Simulation summary

Compound	Case	Method	Result
reactant complex of the gas-phase reaction Hf(CH3O)3Cp + SiH(OSiH3)3 → HfH(CH3O)3 + Si(OSiH3)3(cyclo[CHCHCHCHCH])	singlet; second reactant: a molecular model of a hydride; surface modeled: silica	ωB97X-D3(BJ)	Hf–C distance (bond broken in the reaction) 2.49 Å; Hf–C Mayer BO (bond cleaved in the reaction) 1.75; Si–H distance (bond broken in the reaction) 1.47 Å; Si–H Mayer BO (bond cleaved in the reaction) 0.97; distance between the Hf and H atoms that become bonded in the reaction 3.50 Å; MBO of the Hf–H bond that forms in the reaction 0.00
gas-phase silylation Hf(N(CH3)2)3Cp + SiH4 → Hf(N(CH3)2)3(SiH3) + CpH	-	ωB97X-D3(BJ)	first reactant's reacting Hf–C bond length 2.51 Å; Mayer bond order in reactant 1 of the Hf–C bond involved in the reaction 1.60; Hirshfeld charge of Hf in the first reactant 0.63 e; H–Si interatomic distance for the bond undergoing reaction in the second reactant 1.48 Å; Mayer bond order (MBO) of the reactive H–Si bond in the second reactant 0.96
the gas-phase ligand exchange Hf(CH3)3I + Al(CH3)3 → Hf(CH3)4 + Al(CH3)2I	-	ωB97X-D3(BJ)	r_Hf–C (new bond in product 1) 2.22 Å; BO_Mayer(Hf–C) of the new bond in product 1 1.01; Hf Hirshfeld charge (first product) 0.80 e; r(Al–I) for the bond formed in the second product 2.47 Å; second-product Mayer bond order for the newly created Al–I bond 1.13; Hirshfeld atomic charge of Al in the second reaction product 0.53 e